Sr2BiCdO6 [P2_1/c] / DFT-r2SCAN / mass density 6.74 g/cc / decomposition energy ΔE_d (compound minus competing phases) 71 meV atom⁻¹ / atomisation energy per atom 4.24 eV/atom / total DOS at the Fermi energy 0.45 per eV per atom
ZnSi2Te [I-42d] / HSE06+D3 / volume per atom 23.7 Å3/atom